First-principles data

With r2SCAN + spin-orbit coupling, we obtain for holes in takedaite (Ca3(BO3)2) a thermoelectric power (TEP) at 600 K with doping of 1e+18 per cubic centimetre of 740 uV/K, a thermoelectric power (TEP) at 600 K with doping of 1e+19 per cubic centimetre of 542 uV/K, a thermoelectric power (TEP) at 600 K with doping of 1e+20 per cubic centimetre of 344 uV/K and a thermoelectric power (TEP) at 600 K with doping of 1e+21 per cubic centimetre of 154 uV/K.

With r2SCAN + spin-orbit coupling, we obtain for holes in Ag1 Na2 Sb1 [Cmcm] (remark: The undoped crystal's own electrons and holes change the coefficient by 10 μV/K or more up to 10¹⁸ per cm³ at 900 K, and the second set's often at heavier doping and lower temperature too. Those values hang on the gap, and on giving electrons and holes the same relaxation time. r2SCAN usually makes a gap too narrow. HSE06 gives these bands a gap of 0.99 eV) a thermoelectric power (TEP) at 600 K with doping of 1e+18 per cubic centimetre of 606 uV/K, a thermoelectric power (TEP) at 600 K with doping of 1e+19 per cubic centimetre of 411 uV/K, a thermoelectric power (TEP) at 600 K with doping of 1e+20 per cubic centimetre of 239 uV/K and a thermoelectric power (TEP) at 600 K with doping of 1e+21 per cubic centimetre of 124 uV/K.

With HSE06 + spin-orbit coupling, we obtain for holes in Be2SnSiP4 [I-4] a thermoelectric power (TEP) at 600 K with doping of 1e+18 per cubic centimetre of 573 uV/K, a thermoelectric power (TEP) at 600 K with doping of 1e+19 per cubic centimetre of 377 uV/K, a thermoelectric power (TEP) at 600 K with doping of 1e+20 per cubic centimetre of 200 uV/K and a thermoelectric power (TEP) at 600 K with doping of 1e+21 per cubic centimetre of 82 uV/K.

Calculations on holes in B6 Ba2 Cd1 O12 [R-3] with HSE06 + spin-orbit coupling yield a thermoelectric power (TEP) at 600 K with doping of 1e+18 per cubic centimetre of 776 uV/K, a thermoelectric power (TEP) at 600 K with doping of 1e+19 per cubic centimetre of 578 uV/K, a thermoelectric power (TEP) at 600 K with doping of 1e+20 per cubic centimetre of 379 uV/K and a thermoelectric power (TEP) at 600 K with doping of 1e+21 per cubic centimetre of 180 uV/K.

Calculations on electrons in Ba2 N8 Si5 [Pmn2_1] with HSE06 + spin-orbit coupling yield a thermoelectric power (TEP) at 600 K with doping of 1e+18 per cubic centimetre of -660 uV/K, a thermoelectric power (TEP) at 600 K with doping of 1e+19 per cubic centimetre of -462 uV/K, a thermoelectric power (TEP) at 600 K with doping of 1e+20 per cubic centimetre of -265 uV/K and a thermoelectric power (TEP) at 600 K with doping of 1e+21 per cubic centimetre of -91 uV/K.

With HSE06 + spin-orbit coupling, we obtain for holes in Mg5CdO6 [C2/m] a thermoelectric power (TEP) at 600 K with doping of 1e+18 per cubic centimetre of 657 uV/K, a thermoelectric power (TEP) at 600 K with doping of 1e+19 per cubic centimetre of 459 uV/K, a thermoelectric power (TEP) at 600 K with doping of 1e+20 per cubic centimetre of 267 uV/K and a thermoelectric power (TEP) at 600 K with doping of 1e+21 per cubic centimetre of 117 uV/K.

Calculations on holes in Sr2(NO3)(OH)3 [P-62m] with HSE06 + spin-orbit coupling (remark: The holes are so heavy that they may hop rather than move in bands, which the calculation assumes) yield a thermoelectric power (TEP) at 600 K with doping of 1e+18 per cubic centimetre of 860 uV/K, a thermoelectric power (TEP) at 600 K with doping of 1e+19 per cubic centimetre of 661 uV/K, a thermoelectric power (TEP) at 600 K with doping of 1e+20 per cubic centimetre of 463 uV/K and a thermoelectric power (TEP) at 600 K with doping of 1e+21 per cubic centimetre of 266 uV/K.

With HSE06 + spin-orbit coupling, we obtain for holes in soddyite (U2SiO8·2H2O) a thermoelectric power (TEP) at 600 K with doping of 1e+18 per cubic centimetre of 673 uV/K, a thermoelectric power (TEP) at 600 K with doping of 1e+19 per cubic centimetre of 475 uV/K, a thermoelectric power (TEP) at 600 K with doping of 1e+20 per cubic centimetre of 282 uV/K and a thermoelectric power (TEP) at 600 K with doping of 1e+21 per cubic centimetre of 105 uV/K.